Calculated properties

## reactant-side complex (gas-phase ligand exchange, RhCl₃ + SiH₂Cl₂ → RhHCl₂ + SiHCl₃), spin singlet
ωB97X-D3(BJ) results
d(Rh–Si) of the additional bond between the reactants: 2.43 angstrom
Mayer bond order of the extra rhodium–silicon bond connecting the two reactant fragments: 0.47
d(Rh–Cl) of the additional bond between the reactants: 2.54 angstrom
Mayer bond order of the extra rhodium–chlorine bond connecting the two reactant fragments: 0.35
q_Hirshfeld (first reactant fragment): -0.22 e